Calculated properties

HSE06-D3(BJ)//r2SCAN+rVV10 predicts that the etch reaction AlF3(s) + CH4(g) → AlF2(CH3)(g) + HF(g) of AlF3 (bulk) in R-3c (remark: only r2SCAN+rVV10 has a lab check's verdict) has an overall reaction energy per removed atom of 4.77 eV.
RPBE//r2SCAN+rVV10 gives the reaction Al* + 3 F* + 2 H(Me2amd)(g) → Al vacancy + AlF(Me2amd)2(g) + 2 HF(g) (Me2amd = N,N'-dimethylacetamidinate) at a top Al atom (originally bonded to 3 O and 3 F) on fluorinated α-Al2O3(0001) with 15.3 F/nm² (surface area of 1.37 nm² per cell) (remark: r2SCAN+rVV10 missed its lab check on which materials etch) an overall reaction energy per removed atom of 2.98 eV.
ωB97M-V//r2SCAN+rVV10 predicts that the reaction Zr* + 4 F* + 4 Al(CH3)3(g) → Zr(CH3)4(g) + 4 AlF(CH3)2(g) at the added Zr atom (originally bonded to 6 F) on β-ZrF4(100) with one added ZrF4 unit (1.54 nm² cell) (remark: r2SCAN+rVV10 missed its lab check on which materials etch) has an overall reaction energy per removed atom of 3.42 eV.
r2SCAN+rVV10 gives the etch reaction LaF3(s) + 2 Hacac(g) → LaF(acac)2(g) + 2 HF(g) of LaF3 (bulk) in P-3c1 an overall reaction energy per removed atom of 3.96 eV.
RPBE//r2SCAN+rVV10 predicts that the reaction Hf* + 4 F* + 4 HCOOH(g) → Hf vacancy + Hf(HCOO)4(g) + 4 HF(g) at a top Hf atom (originally bonded to 6 F) on amorphous HfF4 (1.39 nm² cell) (remark: r2SCAN+rVV10 missed its lab check on which materials etch; one site of one small amorphous model) has an overall reaction energy per removed atom of 2.42 eV.
RPBE//r2SCAN+rVV10 predicts that the reaction Hf* + 4 HCOOH(g) → Hf vacancy holding 4 H + Hf(HCOO)4(g) at a top Hf atom (originally bonded to 5 O) on bare amorphous HfO2 (1.19 nm² cell) (remark: r2SCAN+rVV10 missed its lab check on which materials etch; one patch of a glass that a learned potential made) has an overall reaction energy per removed atom of -2.12 eV.
r2SCAN+rVV10 predicts that the reaction Zr* + 4 F* + PMe3(g) → Zr vacancy + ZrF4(PMe3)(g) at a top Zr atom (originally bonded to 6 F) on β-ZrF4 (100) surface (surface area of 1.54 nm² per cell) (remark: not checked against measurements) has an overall reaction energy per removed atom of 2.53 eV.
ωB97M-V//r2SCAN+rVV10 gives the reaction Ga* + 3 F* + 3 Hacac(g) → Ga(acac)3(g) + 3 HF(g) at the added Ga atom (originally bonded to 6 F) on GaF3(01-12) with a single GaF3 unit added (surface area of 2.01 nm² per cell) (remark: r2SCAN+rVV10 missed its lab check on which materials etch) an overall reaction energy per removed atom of 1.43 eV.
rev-vdW-DF2//r2SCAN+rVV10 predicts that the reaction Ti* + 4 F* + 4 HCl(g) → Ti vacancy + TiCl4(g) + 4 HF(g) at a top Ti atom (originally bonded to 4 O and 2 F) on fluorinated anatase TiO2(101) surface bearing 10.3 F per nm² (surface area of 1.16 nm² per cell) (remark: r2SCAN+rVV10 missed its lab check on which materials etch) has an overall reaction energy per removed atom of 3.76 eV.
ωB97M-V//r2SCAN+rVV10 gives the reaction Zn* + 2 CH3COOH(g) → Zn vacancy holding 2 H + Zn(CH3COO)2(g) at a top Zn atom (originally bonded to 3 O) on clean wurtzite ZnO(10-10) surface (surface area of 1.34 nm² per cell) (remark: r2SCAN+rVV10 missed its lab check on which materials etch) an overall reaction energy per removed atom of -0.43 eV.
r2SCAN+rVV10 gives the reaction Zr* + 4 HCOOH(g) → Zr vacancy holding 4 H + Zr(HCOO)4(g) at a top Zr atom (originally bonded to 6 O) on clean m-ZrO2(-111) (surface area of 1.33 nm² per cell) (remark: this method missed its lab check on which materials etch) an overall reaction energy per removed atom of -1.74 eV.